K2ZrF6 (C2/c)
functional: r2SCAN+rVV10
shear modulus: 25 GPa
Young's modulus: 63 GPa

Pt$_{4}$Si (P4/nmm)
functional: r2SCAN meta-GGA
shear modulus: 71 GPa
Young's modulus: 194 GPa